{"compound": "Mg3Cd3S2Se4", "space_group": "Cm", "system": "neutral S-on-Se antisite (site 2 of 4), 36-atom cell, from the pure elements", "method": "MACE-MPA-0 (machine-learned potential)", "E_f [eV]": -0.19}
{"compound": "ordered Mg0.5Zn0.5Pd", "space_group": "P4/mmm, #123", "method": "HSEsol+SOC", "atomic volume [A^3/atom]": 14.4}